[Boltzmann equation in r²SCAN+U] ZrVO₄ (space group P2/c, monoclinic): share of the lattice thermal conductivity that is tunnelling between modes at 600 K by the Boltzmann equation in r2SCAN+U = 17.67 %, mean width of the phonons, as a share of their frequency, at 600 K by the Boltzmann equation in r2SCAN+U = 3.99 %
[DFT-r2SCAN] Sc₃SbSe₂ (space group C2/c, monoclinic): volume = 22 Å³ per atom
[Boltzmann equation in r²SCAN] CuGa₂AsTe₂ (space group I-4m2, tetragonal): share of the lattice thermal conductivity that is tunnelling between modes at 300 K by the Boltzmann equation in r2SCAN = 0.49 %, ratio of the best direction's lattice thermal conductivity to the worst's at 300 K by the Boltzmann equation in r2SCAN = 1.68, lattice thermal conductivity in its worst direction at 300 K by the Boltzmann equation in r2SCAN = 9.09 W/(m K), mean width of the phonons, as a share of their frequency, at 300 K by the Boltzmann equation in r2SCAN = 0.73 %, mean lattice thermal conductivity in r2SCAN at 300 K = 13.18 W/(m K)
[DFT-r2SCAN] Co₂GaAl (space group P4/mmm, tetragonal): bulk modulus = 184 GPa
[Boltzmann equation in the hybrid HSE06] wurtzite ZnTe (space group P63mc): share of the lattice thermal conductivity that is tunnelling between modes at 300 K by the Boltzmann equation in HSE06 = 0.28 %, ratio of the best direction's lattice thermal conductivity to the worst's at 300 K by the Boltzmann equation in HSE06 = 1.04, lattice thermal conductivity in its worst direction at 300 K by the Boltzmann equation in HSE06 = 14.88 W/(m K), mean width of the phonons, as a share of their frequency, at 300 K by the Boltzmann equation in HSE06 = 0.96 %, mean lattice thermal conductivity in HSE06 at 300 K = 15.07 W/(m K) [experiment: ZnTe (cubic, F-43m): thermal conductivity = 0.18 W/(cm K) (300 K)]
[r²SCAN+rVV10] BaSr2Sn3O9 (space group C2), (11-2) surface: surface energy = 1.4 J/m²
[r²SCAN's bands fitted to HSE06's (with spin-orbit coupling)] monoclinic Cu2SiS3 (space group Cc): band gap of the bands used, in HSE06 with spin-orbit coupling = 2.51 eV
[DFT-r2SCAN] CuHg₂BSe₄ (110) surface (space group I-42m, tetragonal) (remark: perhaps lowered by a distortion): surface energy = 0.2 J/m²
[Meep, on r²SCAN with the gap of HSE06] Mn₂VO₅ (space group C2/c, monoclinic): wire-grid extinction ratio at 193 nm = 31.5 dB, wire-grid transmittance at 193 nm = 29 %
[DFT-r2SCAN] Ca₄Sb₂Te (space group I-42d, tetragonal): net magnetic moment = 0.0 μB per atom
[DFT-r2SCAN] NiTaO₄ (space group I4₁md, tetragonal): bulk modulus = 203 GPa
[DFT-r2SCAN] Sc9In3O2 (space group P-3m1): theoretical band gap = 0.0 eV